Bi2BrClMg2S4 [Cm, monoclinic]
functional: vdW-DF-cx
volume: 22.8 Å³/atom